Calculated properties

Calculations on a vanadium-on-B substitution in boron nitride (BN) (space group No. 216) (charge +1, spin 1/2, about D2d symmetry, nucleus: V with 4 N at 1.79 Å, part of the defect and with the most spin) with PBEsol on HSE06 geometries (remark: transition-metal guests' couplings missed their lab check; not a gapped ground state in this method; the orbital term is left out, and may be large) yield an axial anisotropy (A∥ − A_iso)/2 of the ⁵¹V hyperfine tensor of -63.8 MHz.